Crystal	Symmetry	Functional	Result
hexagonal LaRu₃B₂(213̄1)	P6/mmm, hexagonal	DFT (r2SCAN)	surface energy σ 2.01 J/m2
hexagonal La₅Sb₃(112̄0)	P6₃/mcm, hexagonal	r²SCAN+rVV10	workfunction 2.89 eV